Simulation summary

Calculations on bis(ethylcyclopentadienyl)ruthenium adsorbed on a full inhibitor layer of iodoethane (bound by EtI → C2H5* + I*; 1.7 per nm²) on pristine (100) surface of TiN (1.78 nm² periodic slab model) with optB88-vdW//r2SCAN+rVV10 (remark: not checked against measurements) yield a molecular adsorption energy, E(surface + molecule) − E(surface) − E(molecule) of -1.71 eV.
With optB88-vdW//r2SCAN+rVV10, we obtain for the reaction [C4H9S]* + Ru(tmm)(CO)3 → [C4H9S]Ru(tmm)(CO)2* + CO (Ru(tmm)(CO)3 = tricarbonyl(trimethylenemethane)ruthenium) at a full inhibitor layer of butanethiol (bound by BuSH + F* → C4H9S* + HF; 4.2 per nm²) on amorphous HfO2 with 6.7 × 10¹⁴ F atoms/cm² (1.19 nm² periodic slab model) (remark: not checked against measurements; an unconfirmed saddle; one patch of a glass that a learned potential made; the slab has a lower form) a transition-state energy relative to the separated reactants of 1.35 eV and a reaction barrier from the adsorbed state of 2.23 eV.
Calculations on the reaction O-H* + InMe3 → O-InMe2* + CH4 (InMe3 = trimethylindium) at a full inhibitor layer of aniline (bound by aniline + OH* → C6H6N* + H2O; 4.5 per nm²) on amorphous Al2O3 with 7.2 OH per nm² (1.11 nm² cell, gas at 10 Pa) with transition-state theory on HSE06-D3(BJ)//r2SCAN+rVV10 (remark: not checked against measurements; one patch of a glass that a learned potential made; the slab has a lower form; with estimated vibrations) yield a log10 of the net rate per site in s⁻¹ at 150 °C, ignoring competing reactions of -15.7, a log10 of the net rate per site in s⁻¹ at 250 °C, ignoring competing reactions of -13.4 and a log10 of the net rate per site in s⁻¹ at 350 °C, ignoring competing reactions of -11.7.
With transition-state theory on rev-vdW-DF2//r2SCAN+rVV10, we obtain for the reaction MoCl5 → MoCl4* + Cl* at a full inhibitor layer of bis(dimethylamino)dimethylsilane (bound by SiMe2(NMe2)2 → SiC4H12N* + C2H6N*; 1.3 per nm²) on distorted bare cubic TaN(100) surface (1.54 nm² surface unit cell, gas-phase pressure of 10 Pa) (remark: not checked against measurements; its electronic state is in doubt; the ideal slab's distortion is peculiar to this cell; the product can fall back, so it assumes a further step that takes 1 s; with estimated vibrations) a log10 of the net rate per site in s⁻¹ at 250 °C, ignoring competing reactions of -6.3, a log10 of the net rate per site in s⁻¹ at 400 °C, ignoring competing reactions of -4.9 and a log10 of the net rate per site in s⁻¹ at 550 °C, ignoring competing reactions of -4.0.